Compound; System; Method; Remark; Quadrupole coupling C_Q of ¹⁷O [MHz]; Field-gradient asymmetry η
amorphous oxide of In and Ga in the atomic ratio 1:5; "O atom (bonded to 3 Ga; 2.59 Å from the defect) at an O vacancy with one H 2.2 Å away (charge -1; as H on metal; the missing O was bonded to 3 Ga; the metals nearest to the vacant site are Ga at 1.5 Å, Ga at 1.6 Å, Ga at 2.2 Å, In at 3.2 Å and Ga at 3.4 Å)"; DFT (r2SCAN); "such values missed their lab check; a learned potential made the glass; metals trap two of the electrons, and in HSE06 such forms are almost never as stable as charge +1"; 6.12; 0.48